Calculated properties

[PBEsol (partly with r2SCAN force constants) + T-matrix and Boltzmann transport] 3C-SiC (F-43m), W on C's site, charge +4, W relaxed off the site, like an interstitial beside a vacancy, no free-carrier scattering, 1e20 defects/cm³ (remark: the same calculation in r2SCAN missed its lab check on dopants that give free carriers; the defect's scattering is probably a little low; may not be converged in the phonon mesh): κ_lat at 300 K with the defect modeled as a pure force-constant perturbation = 139 W/(m·K)
[r2SCAN + T-matrix and Boltzmann transport] wurtzite AlN (P63mc), As(Al) center, N_defect = 1e20 cm^-3, charge state +2, free-carrier scattering omitted (remark: this method missed its lab check on dopants that give free carriers; the defect's scattering is probably a little low): in-plane (⊥ c) lattice thermal conductivity at 300 K = 183 W/(m·K), lattice contribution to the thermal conductivity in the c direction at 300 K = 175 W/(m·K)